monoclinic ZrO$_2$, H$_\text{i}$-Sc$_\text{Zr}$ associate, charge +1, spin 1/2, about C1 symmetry, nucleus: Sc with 7 O at 2.11 to 2.27 Å and 1 H at 2.28 Å, part of the defect, 2.27 Å from the atom with the most spin; HSE06 (remark: transition-metal guests' couplings missed their lab check; a lower, rearranged state exists); ⁴⁵Sc hyperfine tensor eigenvalue closest to zero: -9.75 MHz; middle-magnitude principal ⁴⁵Sc HFCC: -10.2 MHz; principal ⁴⁵Sc hyperfine coupling constant (largest in magnitude): -10.9 MHz; ⁴⁵Sc hyperfine A$_{iso}$ (core-polarization term): 1.41 MHz
rocksalt MgO, Vac$_\text{Mg}$-Sc$_\text{Mg}$ associate, charge +2, spin 3/2, about C2v symmetry, nucleus: Sc with 6 O at 2.05 to 2.17 Å, part of the defect, 3.57 Å from the atom with the most spin; HSE06 (remark: transition-metal guests' couplings missed their lab check); ⁴⁵Sc hyperfine tensor eigenvalue closest to zero: 0.15 MHz; middle-magnitude principal ⁴⁵Sc HFCC: -0.29 MHz; principal ⁴⁵Sc hyperfine coupling constant (largest in magnitude): -0.39 MHz; ⁴⁵Sc hyperfine A$_{iso}$ (core-polarization term): 0.08 MHz